Calculations on the initial uptake of bis(ethylbenzene)molybdenum with no inhibitor on bare TiN(100) versus amorphous Al2O3 with 7.2 OH per nm² (precursor at 10 Pa) with transition-state theory on rev-vdW-DF2//r2SCAN+rVV10 (no better than guessing on published processes) (remark: this method missed its lab check on sticking probabilities; first steps on ideal surfaces, not a film's selectivity; one patch of a glass that a learned potential made; the limits are for a further step that takes 1 s or no time; the slab has a lower form; this approach missed its lab check on selectivity; uptake on Al2O3 may be too low; uptake on TiN(100) may be too high) yield a lower bound on log10 of the TiN(100):Al2O3 uptake-rate ratio at 250 °C of 3.9, a lower bound on log10 of the TiN(100):Al2O3 uptake-rate ratio at 350 °C of 3.4, an upper bound of the log10 uptake-rate ratio of TiN(100) to Al2O3 at 250 °C of 7.3 and an upper bound of the log10 uptake-rate ratio of TiN(100) to Al2O3 at 350 °C of 8.4.